compound & theory & result \\
\hline
beryllium-doped GaP with a dopant concentration of 10^17 cm⁻³, grown at 900 °C and anion share 0 & VASP (PBEsol) & log10 of the p-type carrier density in 1/cm³ 16.98; acceptor ionization energy E$_{A}$ 0.0392 eV; dopant chemical potential relative to saturation -1.11 eV \\
beryllium-doped BAs with a dopant concentration of 10^18.05 cm⁻³, grown at 900 °C and anion share 1 & HSE06 (33% exact exchange in cubic BN) defect energies in mass action & log10 of the p-type carrier density in 1/cm³ 17.89; log10 of the solubility limit in cm⁻³ 18.97; dopant chemical potential relative to saturation -0.434 eV \\
GaAs, doped with 10^18.5 cm⁻³ Be, grown at 900 °C with anion share 0.79 & VASP (PBEsol with hybrid band edges) & log10 of the p-type carrier density in 1/cm³ 18.49; acceptor ionization energy E$_{A}$ 0.0202 eV; log10 of the solubility limit in cm⁻³ 20.25 \\
niobium-doped WS$_{2}$ with a dopant concentration of 10^20.5 cm⁻³, grown at 1100 °C and anion share 0.77 & HSE06 defect energies with mass action & log10 of the p-type carrier density in 1/cm³ 20.50; dopant chemical potential relative to saturation -0.0977 eV \\